formula	functional	remark	result
ZnS(110) (F-43m) deposited on Y2MoO6(100) (C2/c)	r2SCAN+rVV10	-	work of separation 0.517 J/m²; shortest distance across 2.02 Å; interface dipole 0.844 eV
RbDyO2(0001) (R-3m) deposited on BN(0001) (P6_3/mmc)	r2SCAN+rVV10	-	work of separation 0.181 J/m²; shortest distance across 3.69 Å; interface dipole -0.0631 eV
ZrO2(100) (P4_2/nmc) deposited on Ba3W2O9(01-12) (R-3c)	r2SCAN+rVV10	-	work of separation 1.02 J/m²; shortest distance across 2.12 Å; interface dipole -0.129 eV
Al2O3(0001) (R-3c) deposited on MgO2H2(0001) (P-3m1)	r2SCAN+rVV10	-	work of separation 1.21 J/m²; shortest distance across 1.69 Å; interface dipole 3.96 eV
Pm-3m TbHg(100) on P63mc ZnO(10-10), fit 2	r2SCAN+rVV10	this method failed a lab check: work of separation	work of separation 2.50 J/m²
BP(110) (F-43m) deposited on LaTaO4(100) (P2_1/c)	r2SCAN+rVV10	-	work of separation 0.764 J/m²; shortest distance across 1.46 Å; interface dipole 1.89 eV
BiO2(100) (C2/c) deposited on BaSb2O6(10-11) (P-31m), lattice match 2	r2SCAN+rVV10	-	work of separation 0.377 J/m²; shortest distance across 2.58 Å; interface dipole -0.257 eV
RhSi(110) (P2_13) deposited on SnO2(100) (P4_2/mnm)	r2SCAN+rVV10	this method failed a lab check: work of separation	work of separation 2.14 J/m²
Ho(10-10) (P6_3/mmc) deposited on BeO(10-10) (P6_3mc)	r2SCAN+rVV10	this method failed a lab check: work of separation	work of separation 1.20 J/m²
LiF(100) (Fm-3m) deposited on BaO(100) (Fm-3m), lattice match 2	r2SCAN+rVV10	-	work of separation 0.412 J/m²; shortest distance across 1.96 Å; interface dipole 0.571 eV
Fm-3m AgCl(110) on P4mm PbTiO3(100)	r2SCAN+rVV10	-	work of separation 0.916 J/m²; shortest distance across 2.45 Å; interface dipole 0.619 eV
Si3N4(10-10) (P6_3/m) deposited on BaTe3(100) (P-42_1m)	r2SCAN+rVV10	-	work of separation 1.26 J/m²; shortest distance across 2.50 Å; interface dipole -0.500 eV